{"formula": "BeMn8SiB10O24Te2", "sg": "P-4", "xc": "r2SCAN+U", "modulus of rigidity [GPa]": 69, "elastic modulus [GPa]": 181}
{"formula": "Sr2ZnTl2Sn", "sg": "Cm", "xc": "r2SCAN", "−ΔE_rxn for N2 uptake [eV per molecule]": 0.67, "first-step N2 uptake by mass [%]": 1.8}
{"formula": "V3CoNi2Si3 (001)", "sg": "Pnma", "xc": "r2SCAN", "surface energy γ [J/m²]": 2.71}
{"formula": "CdBr2Cl3 (1-12)", "sg": "P-1", "xc": "r2SCAN+rVV10", "surface energy γ [J/m²]": 0.19}
{"formula": "SrY2Te4", "sg": "Pnma", "xc": "r2SCAN+rVV10", "modulus of rigidity [GPa]": 21, "elastic modulus [GPa]": 55}
{"formula": "Na4MgWO6", "sg": "C2/m", "xc": "r2SCAN+rVV10", "modulus of rigidity [GPa]": 66, "elastic modulus [GPa]": 160}
{"formula": "CoSb2Te5", "sg": "P3", "xc": "r2SCAN+rVV10", "theoretical density [g cm⁻³]": 6.64, "energy relative to the most stable decomposition products [meV/atom]": 70, "cohesion energy [eV atom⁻¹]": 2.97, "density of states at the Fermi level [per eV per atom]": 0.21}
{"formula": "CuIn2Ge2N5", "sg": "P21", "xc": "r2SCAN", "magnetic moment [μB/atom]": 0.00}